DFT results

SevenNet-l3i5 (machine-learned potential) gives a neutral Asᵢ center in BiLa₄As₂ in #11 (28-atom supercell, elemental reference states) a defect formation enthalpy ΔH_f of -0.9 eV.
MACE-MPA-0 (machine-learned potential) predicts that a neutral Hf_Zr center in ZrTiHf₂O₈ in #82 (48-atom supercell, elemental reference states) has a defect formation enthalpy ΔH_f of -0.6 eV.
r2SCAN meta-GGA predicts that a neutral Mg-on-Pd antisite (site 1 of 4) in Mg2Pd9Au in P4/mmm (24-atom cell, from the pure elements) has a defect formation enthalpy ΔH_f of -1.6 eV.
r2SCAN meta-GGA gives a neutral V_N center (site 3 of 3) in In₂Sc₃YN₆ in #5 (36-atom supercell, elemental reference states) a defect formation enthalpy ΔH_f of 3.3 eV.
r2SCAN+SOC gives a neutral V_Ti center in Fe₂TiZr in #123 (32-atom supercell, elemental reference states) (remark: doubtful: it includes the strain energy of another functional's geometry) a defect formation enthalpy ΔH_f of 4.4 eV.
OFR2 predicts that a neutral Si_Ta center in Ta₂TiZrSi₈ in #38 (36-atom supercell, elemental reference states) (remark: doubtful: it includes the strain energy of another functional's geometry) has a defect formation enthalpy ΔH_f of 2.9 eV.
DFT (PBEsol) gives a neutral Ag_Ge center in Ag₂GeTe₃ in #8 (30-atom supercell, elemental reference states) a defect formation enthalpy ΔH_f of 0.6 eV.
HSE06 hybrid DFT gives a neutral V vacancy (16-fold site) in V5Cr in P63/mmc (36-atom cell, V-rich) (remark: doubtful: it includes the strain energy of another functional's geometry) a defect formation enthalpy ΔH_f of 6.0 eV.
HSE06 hybrid DFT gives a neutral V_Cu center (next to 2 Cu) in Cu₃PdLa₃ in #44 (35-atom supercell, elemental reference states) (remark: doubtful: it includes the strain energy of another functional's geometry) a defect formation enthalpy ΔH_f of 0.8 eV.
PET-MAD-S 1.6 (machine-learned potential) predicts that a neutral N interstitial in MgTa2Pd9 in P4/mmm (24-atom cell, from the pure elements) has a defect formation enthalpy ΔH_f of 0.7 eV.
HSE06 hybrid DFT predicts that a neutral V_Zr center (site 3 of 3) in TiZr₃As₄ in #156 (32-atom supercell, elemental reference states) (remark: doubtful: it includes the strain energy of another functional's geometry) has a defect formation enthalpy ΔH_f of 3.2 eV.
optB88-vdW gives a neutral Au_Ga center in GaAuY₄O in #11 (28-atom supercell, elemental reference states) (remark: doubtful: it includes the strain energy of another functional's geometry) a defect formation enthalpy ΔH_f of -0.5 eV.